Simulation summary

compound  symmetry  case  method  E_surf [J/m^2]
ordered Ga0.2Al0.8As  No. 44  (100) surface, 8.0 Å film  CHGNet 0.3.0+D3(BJ) (machine-learned potential)  0.64
ordered Hf0.5Zr0.5S2  No. 14  (010) surface, 6.3 Å film  PBEsol  0.49